Simulation summary

Within DFT-r2SCAN, monoclinic GeS2 (P2_1/c, no. 14) is found to have an average distance from the Ge site to its 4 nearest neighbors of 2.232 Å.